- Hf2Si2O5N2 in the amorphous state, one H2 molecule, at rest in the lowest-energy site of one cell, centered 2.18 Å from the nearest atom of the pristine glass, shortest contact H–Hf 2.20 Å: r2SCAN+rVV10 (remark: a learned potential made the glass) harmonic wavenumber of the guest with the glass held still (highest mode) 4090 cm-1, harmonic wavenumber of the guest with the glass held still (2nd highest mode) 1070 cm-1, harmonic wavenumber of the guest with the glass held still (3rd highest mode) 850 cm-1, harmonic wavenumber of the guest with the glass held still (4th highest mode) 480 cm-1, harmonic wavenumber of the guest with the glass held still (5th highest mode) 340 cm-1, harmonic wavenumber of the guest with the glass held still (6th highest mode) 220 cm-1
- beta-gallium(III) oxide [C2/m], O_i, net magnetization 1 μB (q = -1), 0 μB (q = -2), metastable geometry for q = -2: HISS (remark: one charge is never the lowest (negative U); the host also self-traps holes; such values missed their lab check) vertical emission energy if radiative (hole capture at charge -2) 1.43 eV